Calculated properties

When GaSb3Se2Te4 (Cm) is calculated with PBE+D3(BJ) (remark: doubtful: the cells may differ in a second way, such as a distortion that only some of them made, so their differences needn't come from the stated change), the enthalpy of formation is -0.2 eV/atom.
When Sc3BAl2N6 (Amm2) is calculated with LDA (remark: doubtful: it includes the strain energy of another functional's geometry), the enthalpy of formation is -1.4 eV/atom.
We ran TPSS on ZnPbSSe (P3m1) (remark: doubtful: it includes the strain energy of another functional's geometry) and found that its enthalpy of formation is -0.5 eV/atom.
We ran r2SCAN on LuPb2AsSe6 (P4/mmm) and found that its enthalpy of formation is -0.4 eV/atom.